compound & symmetry & theory & remark & net spin moment [μB/atom] \\
\hline
TaIr3B4 & #176 & r2SCAN meta-GGA & - & 0.00 \\
PrAu2Al3 & P6/mmm & r2SCAN meta-GGA & 4f moments left out & 0.00 \\
SrCu2P2 & I4/mmm & r2SCAN meta-GGA & - & 0.00 \\
Sr3PbCu8O8 & P-1 & r2SCAN+U & - & 0.00 \\
W3Si2O13 & #148 & r2SCAN meta-GGA & - & 0.00 \\
Y2MoO6 & C2/c & r2SCAN meta-GGA & - & 0.00 \\
Ba3Al4O9 & #2 & r2SCAN meta-GGA & - & 0.00 \\
Pt2GaSn & #194 & r2SCAN meta-GGA & - & 0.00 \\
Tl2MgNiAl10F36 & #156 & r2SCAN meta-GGA & the magnetic order is undecided & 0.04 \\
P2Se3 & #14 & r2SCAN+rVV10 & - & 0.00 \\
ZrTi2B6 & #191 & r2SCAN meta-GGA & - & 0.00 \\
BeGeB22As24 & #111 & r2SCAN+rVV10 & - & 0.00 \\
YSc3 & Cmcm & DFT (PBEsol) & - & 0.00 \\
Cs2PdI2Cl4 & #139 & r2SCAN+rVV10 & - & 0.00 \\
Mn2FeSi & F-43m & r2SCAN meta-GGA & - & 0.50 \\
MnScGaS4 & #62 & r2SCAN meta-GGA & - & 0.00 \\